| Crystal | System | Functional | Remark | Result |
|---|---|---|---|---|
| non-crystalline InGaZnO$_{4}$ carrying 6.9 OH per nm² of surface | Si atom (in Cl5Si2; bonded to 3 Cl and Si) of the adsorbed product of the step O-H* + Si2Cl6 → O-Si(SiCl3)Cl2* + HCl (SiCl3 = trichlorosilyl), coverage 0.86 per nm² | r2SCAN+rVV10 | one small patch, and a learned potential made the glass; the surface is metastable, as it has a lower form; the product may have lower forms | smallest bonded Si–Cl distance 2.04 Å; distance from Si to its farthest bonded Cl neighbor 2.05 Å; r(Si-Si) 2.35 Å; z − z(top heavy atom of the adsorbate-free surface) 2.1 Å |
| bare TiN(100) | Si atom (bonded to 3 Cl, and to N of the surface) of intact adsorbed Si2Cl6, coverage 0.86 per nm² | r2SCAN+rVV10 | partly dissociated, with a bond stretched by over 18% | smallest bonded Si–Cl distance 2.36 Å; distance from Si to its farthest bonded Cl neighbor 2.47 Å; Si(adsorbate)-N(surface) bond distance 1.84 Å; z − z(top heavy atom of the adsorbate-free surface) 2.1 Å |
| bare (110) face of RuAl | Si atom (in Cl2Si; bonded to 2 Cl, and to 2 Ru of the surface) of reacted Si2Cl6 (split into Cl3Si2 (on Ru) and 3 × Cl (on Al and Ru)), coverage 1.00 per nm² | r2SCAN+rVV10 | other products may be lower | smallest bonded Si–Cl distance 2.09 Å; distance from Si to its farthest bonded Cl neighbor 2.10 Å; closest Si–Ru contact distance to the surface 2.32 Å; length of the longest bond from silicon to surface ruthenium 2.37 Å; z − z(top heavy atom of the adsorbate-free surface) 2.0 Å |
| hydroxylated monoclinic HfO$_{2}$ ($\bar{1}$11) facet with 2.3 terminal OH and 2.3 μ-OH groups per nm² | Si atom (in Cl5Si2; bonded to 3 Cl and Si) of the adsorbed product of the step O-H* + Si2Cl6 → O-Si(SiCl3)Cl2* + HCl (SiCl3 = trichlorosilyl), coverage 0.76 per nm² | r2SCAN+rVV10 | the product may have lower forms | smallest bonded Si–Cl distance 2.05 Å; distance from Si to its farthest bonded Cl neighbor 2.06 Å; r(Si-Si) 2.35 Å; z − z(top heavy atom of the adsorbate-free surface) 2.8 Å |
| clean (0001) surface of ruthenium | Si atom (in Cl2Si; bonded to 2 Cl, and to 3 Ru of the surface) of reacted SiH2Cl2 (split into Cl2Si (on Ru) and 2 × H (on Ru)), coverage 0.99 per nm² | r2SCAN+rVV10 | other products may be lower | smallest bonded Si–Cl distance 2.05 Å; distance from Si to its farthest bonded Cl neighbor 2.20 Å; closest Si–Ru contact distance to the surface 2.32 Å; length of the longest bond from silicon to surface ruthenium 2.76 Å; z − z(top heavy atom of the adsorbate-free surface) 1.9 Å |
| (0001) surface of β-Si$_{3}$N$_{4}$ with NH$_{2}$ and NH coverages of 6.0 and 6.0 nm⁻² | Si atom (in Cl2Si; bonded to 2 Cl, and to N of the surface) of the adsorbed product of the step N-SiCl3* + H → N-SiCl2* + HCl (earlier: SiCl4 binds at N-H and loses Cl as HCl), coverage 0.67 per nm² | r2SCAN+rVV10 | the product may have lower forms | smallest bonded Si–Cl distance 2.07 Å; distance from Si to its farthest bonded Cl neighbor 2.09 Å; Si(adsorbate)-N(surface) bond distance 1.68 Å; z − z(top heavy atom of the adsorbate-free surface) 1.4 Å |
| bare (10$\bar{1}$0) face of AlN | Si atom (in Cl3Si; bonded to 3 Cl, and to N of the surface) of reacted SiCl4 (split into Cl3Si (on Al and N) and Cl (on Al)), coverage 1.08 per nm² | r2SCAN+rVV10 | other products may be lower | smallest bonded Si–Cl distance 2.03 Å; distance from Si to its farthest bonded Cl neighbor 2.20 Å; Si(adsorbate)-N(surface) bond distance 1.71 Å; z − z(top heavy atom of the adsorbate-free surface) 1.9 Å |
| bare Mo(110) | Si atom (in Cl3Si; bonded to 3 Cl, and to 2 Mo of the surface) of the adsorbed product of the step SiCl4 → SiCl3* + Cl*, coverage 0.89 per nm² | r2SCAN+rVV10 | the product may have lower forms | smallest bonded Si–Cl distance 2.06 Å; distance from Si to its farthest bonded Cl neighbor 2.37 Å; closest Si–Mo contact distance to the surface 2.39 Å; length of the longest bond from silicon to surface molybdenum 3.04 Å; z − z(top heavy atom of the adsorbate-free surface) 2.2 Å |
| (0001)-oriented α-Al$_{2}$O$_{3}$ with its surface hydroxylated to 15.3 bridging OH per nm² | Si atom (bonded to 3 Cl and Si) of intact adsorbed Si2Cl6, coverage 0.73 per nm² | r2SCAN+rVV10 | partly dissociated, with a bond stretched by over 18%; a bond of the surface opens | smallest bonded Si–Cl distance 2.03 Å; distance from Si to its farthest bonded Cl neighbor 2.07 Å; r(Si-Si) 2.36 Å; z − z(top heavy atom of the adsorbate-free surface) 3.4 Å |
| hydroxylated (0001) slab of wurtzite ZnO (bridging OH: 5.6 nm⁻²) | Si atom (in Cl3Si; bonded to 3 Cl, and to O of the surface) of reacted SiCl4 (split into Cl3Si (on O) and Cl (on Zn)), coverage 0.92 per nm² | r2SCAN+rVV10 | the slab has an unscreened polarization field; other products may be lower | smallest bonded Si–Cl distance 2.03 Å; distance from Si to its farthest bonded Cl neighbor 2.09 Å; Si(adsorbate)-O(surface) bond distance 1.57 Å; z − z(top heavy atom of the adsorbate-free surface) 1.9 Å |
| clean (111) surface of copper | Si atom (in Cl5Si2; bonded to 3 Cl and Si) of reacted Si2Cl6 (split into Cl5Si2 (on Cu) and Cl (on Cu)), coverage 1.14 per nm² | r2SCAN+rVV10 | other products may be lower | smallest bonded Si–Cl distance 2.04 Å; distance from Si to its farthest bonded Cl neighbor 2.08 Å; r(Si-Si) 2.37 Å; z − z(top heavy atom of the adsorbate-free surface) 3.2 Å |
| (101) face of alpha-cristobalite SiO$_{2}$ carrying 4.9 hydroxyls per square nanometre as single silanols | Si atom (in Cl2Si; bonded to 2 Cl, and to O of the surface) of the adsorbed product of the step O-Si(nPr)Cl2* + H → O-SiCl2* + C3H8 (earlier: Si(nPr)Cl3 binds at O-H and loses Cl as HCl), coverage 0.61 per nm² | r2SCAN+rVV10 | the product may have lower forms | smallest bonded Si–Cl distance 2.05 Å; distance from Si to its farthest bonded Cl neighbor 2.06 Å; Si(adsorbate)-O(surface) bond distance 1.62 Å; z − z(top heavy atom of the adsorbate-free surface) 1.3 Å |